ordered W$_{0.5}$Mo$_{0.5}$ in Cmmm (-1.5% (001) biaxial strain) was studied in EAM (force field), where its energy relative to the unstrained cell equals 11.82 meV/atom and its mean in-plane stress, positive in tension equals -8.165 GPa. Within GGA-PBE, Hf$_2$ZrTaO$_8$ in Pmm2 (+1% (001) biaxial strain, out-of-plane dimension fixed) is found to have an energy relative to the unstrained cell of 3.741 meV/atom and a mean in-plane stress, positive in tension of 5.690 GPa. Ti$_2$NbTaSi$_4$ in Pmmm (-0.8% (010) biaxial strain) was studied in PET-OMAD-S (machine-learned potential), where its energy relative to the unstrained cell equals 2.134 meV/atom and its mean in-plane stress, positive in tension equals -2.893 GPa. Within GFN1-xTB (tight binding), ordered InP$_{0.625}$As$_{0.375}$ in Pm (uniaxially strained by +0.8% along [100]) is found to have an energy relative to the unstrained cell of 0.447 meV/atom and a uniaxial stress, positive in tension of 0.714 GPa.